[the Bethe-Salpeter equation (on r²SCAN's bands, from G0W0's gap)] BiTa7O19 [P-6c2]: calculated excitation energy of the lowest bright exciton (using the G0W0 quasiparticle gap) = 4.49 eV
[the Bethe-Salpeter equation (on r²SCAN's bands, from G0W0's gap)] spinel ZnCo2O4: calculated excitation energy of the lowest bright exciton (using the G0W0 quasiparticle gap) = 2.29 eV
[the Bethe-Salpeter equation (on r²SCAN's bands, from G0W0's gap)] pyrochlore Sc2Ge2O7: calculated excitation energy of the lowest bright exciton (using the G0W0 quasiparticle gap) = 5.83 eV
[the Bethe-Salpeter equation (on r²SCAN's bands, from G0W0's gap)] CaMg2N2 [P-3m1], gap: G0W0: calculated excitation energy of the lowest bright exciton (using the G0W0 quasiparticle gap) = 3.64 eV
[the Bethe-Salpeter equation (on r²SCAN's bands, from G0W0's gap)] NaNdBr4 [P2/c] (remark: 4f levels left out): calculated excitation energy of the lowest bright exciton (using the G0W0 quasiparticle gap) = 5.76 eV
[the Bethe-Salpeter equation (on r²SCAN's bands, from G0W0's gap)] Ba2NdAlO5 [P2_1] (remark: 4f levels left out): calculated excitation energy of the lowest bright exciton (using the G0W0 quasiparticle gap) = 5.46 eV
[the Bethe-Salpeter equation (on r²SCAN's bands, from G0W0's gap)] Ca4Ta6O19 [I23]: calculated excitation energy of the lowest bright exciton (using the G0W0 quasiparticle gap) = 4.43 eV
[the Bethe-Salpeter equation (on r²SCAN's bands, from G0W0's gap)] Ca2Si5N8 [Cc]: calculated excitation energy of the lowest bright exciton (using the G0W0 quasiparticle gap) = 5.55 eV
[the Bethe-Salpeter equation (on r²SCAN's bands, from G0W0's gap)] Nd2O3 [P-3m1] (remark: 4f levels left out): calculated excitation energy of the lowest bright exciton (using the G0W0 quasiparticle gap) = 5.76 eV
[the Bethe-Salpeter equation (on r²SCAN's bands, from G0W0's gap)] (C6H16O2N4)F2 [P2_1/c], gap: G0W0: calculated excitation energy of the lowest bright exciton (using the G0W0 quasiparticle gap) = 5.82 eV
[the Bethe-Salpeter equation (on r²SCAN's bands, from G0W0's gap)] Sm(OH)2Cl [Pnma] (remark: 4f levels left out): calculated excitation energy of the lowest bright exciton (using the G0W0 quasiparticle gap) = 7.44 eV
[the Bethe-Salpeter equation (on r²SCAN's bands, from G0W0's gap)] PrScO3 [Pnma] (remark: 4f levels left out): calculated excitation energy of the lowest bright exciton (using the G0W0 quasiparticle gap) = 6.26 eV